Crystal & System & Theory & Remark & ²⁷Al isotropic hyperfine coupling constant [MHz] & ²⁷Al dipolar hyperfine coupling b (A$_{∥}$ = a$_{iso}$ + 2b) [MHz] \\
\hline
corundum (Al$_{2}$O$_{3}$) & pair made of Hf incorporated on the Al sublattice and Hf incorporated on the Al sublattice, charge 0, spin 1, about Ci symmetry, nucleus: Al with 6 O at 1.77 to 2.03 Å, 3.32 Å from the atom with the most spin, mean of 2 alike & r²SCAN on HSE06 geometries & the ground state is unsure; the isotropic part lacks core polarization & 14.6 & 0.94 \\
w-AlN & pair made of Zn incorporated on the Al sublattice and Ge incorporated on the Al sublattice, charge +1, spin 1/2, about C1 symmetry, nucleus: Al with 4 N at 1.86 to 1.90 Å, 1.9 Å from the atom with the most spin & DD-PBE0 on HSE06 geometries & the isotropic part lacks core polarization & -24.8 & 1.18 \\